Calculations on tetragonal Pt5Si2 (I4/m) with r²SCAN yield a theoretical density of 15.53 g cm⁻³, a cohesive energy of 6.08 eV atom⁻¹ and an electronic DOS g(E_F) of 0.284 per eV per atom.

With r²SCAN+rVV10, we obtain for orthorhombic Au4Bi2S (Cmmm) a theoretical density of 13.49 g cm⁻³, an energy above the convex hull of competing phases of 32 meV/atom, a cohesive energy of 3.42 eV atom⁻¹ and an electronic DOS g(E_F) of 0.30 per eV per atom.

With r²SCAN, we obtain for orthorhombic Sr2Lu2O5 (Pbam) a theoretical density of 7.46 g cm⁻³, an energy above the convex hull of competing phases of 59 meV/atom and a cohesive energy of 6.37 eV atom⁻¹.

Calculations on Ag3RhHfO5 (P31m) with r²SCAN yield a theoretical density of 8.11 g cm⁻³, an energy above the convex hull of competing phases of 47 meV/atom and a cohesive energy of 4.89 eV atom⁻¹.